Computed values

* rhombohedral LaFeO3 (lanthanum ferrite) in R-3c, relaxed from R-3c: PBE+rVV10L calculated band gap 0.0 eV
* trigonal GaAl2As3 in P3m1, fixed GaAl2P3 cell: GW (G0W0@PBE) calculated band gap 1.7 eV
* trigonal GaB2N2P in P3m1: GW (G0W0@PBEsol) calculated band gap 1.7 eV
* tetragonal TiSi2C3 in I-4m2, (001) in-plane biaxial strain of -1%: GW (G0W0@PBE) calculated band gap 1.3 eV